Sc$_{2}$O$_{2}$Se in P6$_{3}$/mmc, (10-10) facet by HSE06, with the vacuum from r2SCAN -> depth of the HSE06 conduction band minimum below the vacuum level 3.48 eV, HSE06 depth of the valence band maximum below the vacuum level 5.66 eV